DFT results

formula, case, theory, remark, "log10 of the lowest-barrier hop rate per second, charge -2, spare oxide ion moving on, at 100 °C", "log10 of the lowest-barrier hop rate per second, charge -2, spare oxide ion moving on, at 250 °C", "log10 of the lowest-barrier hop rate per second, charge -2, spare oxide ion moving on, at 400 °C"
interstitial oxygen in amorphous indium gallium zinc oxide (In:Ga:Zn = 1:2:1), averaged across sites, DD-PBE0 + transition-state theory with r2SCAN prefactors, a learned potential made the glass; not checked against measurements; it may sooner change its charge at some sites; a lower hop is often missed, 0.8, 4.4, 6.4